| Compound | Symmetry | Theory | L* (CIELAB colour) | a* value | CIELAB b* | CIELAB chroma |
|---|---|---|---|---|---|---|
| BaLaIn2Sn2 intermetallic | P-3m1 | r2SCAN | 74 | 0.00 | -1 | 1 |